HSE06+D3(BJ) run on WSe6ICl6 (P-1), neutral Cl-on-Se antisite (site 3 of 3), 28-atom cell (remark: doubtful: the run may have ended in a false, metastable or unconverged electronic or spin state) finished: DOS near EF (about ±0.4 eV) = 0.376 states/eV per atom
AM05 run on ZrPdIn2 (P4/mmm, tetragonal), Sn_In, substitution level 1/16 finished: DOS near EF (about ±0.4 eV) = 0.447 states/eV per atom